{"compound": "bare Ru(0001) versus methylated amorphous SiO2 (a model of SiOCH), with 2.8 Si-CH3 and 1.4 OH per nm²", "system": "initial uptake of tricarbonyl(2,3-dimethylbutadiene)ruthenium after the inhibitor (dimethylamino)trimethylsilane (100 Pa; a layer with a one-molecule gap in each cell wherever it stays, which leaves SiOCH with none), precursor at 10 Pa", "method": "transition-state theory on optB88-vdW//r²SCAN+rVV10 (no better than guessing on published processes)", "remark": "r2SCAN+rVV10 missed its lab check on sticking probabilities; first steps on ideal surfaces, not a film's selectivity; one patch of a glass that a learned potential made; the limits are for a further step that takes 1 s or no time; the slab may have a lower form; this approach missed its lab check on selectivity; uptake on Ru(0001) may be too high; uptake on SiOCH may be too low", "lower limit of log10 of the uptake-rate ratio Ru(0001)/SiOCH at 250 °C": 9.7, "lower limit of log10 of the uptake-rate ratio Ru(0001)/SiOCH at 350 °C": 9.2, "orders of magnitude by which uptake on Ru(0001) is faster than on SiOCH at 250 °C, upper limit": 11.5, "orders of magnitude by which uptake on Ru(0001) is faster than on SiOCH at 350 °C, upper limit": 11.7}